First-principles data

Q: What does HSE06 hybrid DFT give for a sheet of WSe2?
A: The calculated min. direct gap is 2.180 eV.